DFT results

Within DFT-HSE06, monoclinic AuIn7Ga8Al16O48 [P2, no. 3] is found to have a net magnetic moment μ of 0.00 μ_B/atom.

Ba2IrO4 [I4/mmm] was studied in DFT-r2SCAN (remark: the magnetic order is undecided), where its net magnetic moment μ equals 0.12 μ_B/atom.

Within DFT-r2SCAN, orthorhombic Ba2La2CuO3N2 [Immm, no. 71] is found to have a net magnetic moment μ of 0.00 μ_B/atom.

trigonal Ag2Hg2NiF18 [P-3, no. 147] was studied in r2SCAN+rVV10, where its net magnetic moment μ equals 0.00 μ_B/atom.

Within DFT (LDA), cubic BeAl2O4 [Fd-3m, no. 227] is found to have a net magnetic moment μ of 0.00 μ_B/atom.

Within r2SCAN+U+rVV10, tetragonal CuReO4 [I4_1/a, no. 88] is found to have a net magnetic moment μ of 0.00 μ_B/atom.

Within DFT-r2SCAN, tetragonal V7Ir [I4/mmm, no. 139] is found to have a net magnetic moment μ of 0.00 μ_B/atom.

rhombohedral PuBO3 [R-3c, no. 167] was studied in DFT-r2SCAN (remark: the magnetic order is undecided), where its net magnetic moment μ equals 1.00 μ_B/atom.